Computed values

Calculations on the (Te(Si) + Se(Si)) complex in diamond cubic elemental silicon [#227] (charge +1, spin 1/2, about C3v symmetry, nucleus: Si with 4 Si at 2.35 to 2.36 Å, 3.68 Å from the atom with the most spin, mean of 6 alike) with PBEsol on HSE06 geometries (remark: probably depends on the cell's size; sensitive to the k-mesh; the isotropic part lacks core polarization) yield an isotropic HFCC of ²⁹Si of -12.0 MHz and a b(²⁹Si) (A∥ = a + 2b) of -0.53 MHz.